We ran WC on L10 NiPt and found that its theoretical energy band gap is 0.0 eV. Measurements on Pt0.5Ni0.5 (alloy, disordered fcc, Fm-3m) find a band gap of 0 eV (a metal, no gap).
When InBN2 in #156 is calculated with r2SCAN, the theoretical energy band gap is 1.1 eV.
When NaLi2As in #225 is calculated with SCAN, the theoretical energy band gap is 1.7 eV.
We ran PBE+U on Pb2HfTiO6 in Pmm2 (-0.8% biaxial strain in the (001) plane) and found that its theoretical energy band gap is 2.4 eV.
We ran PBE on MoWO6 in #35 (+3% uniaxial strain along [001], other dimensions held) and found that its theoretical energy band gap is 1.0 eV.
We ran PBEsol on omeiite (OsAs2) and found that its theoretical energy band gap is 0.7 eV. When OsAs2 (Pnnm) is measured, the optical gap is 0.9 eV (300 K, direct).
When β-Ge3N4 in #176 (+1% biaxial strain in the (0001) plane) is calculated with HSE06@PBE, the theoretical energy band gap is 3.4 eV.
We ran PBEsol on Fe2PtPd in Pmm2 (on the lattice of Fe2PtNi) and found that its theoretical energy band gap is 0.0 eV.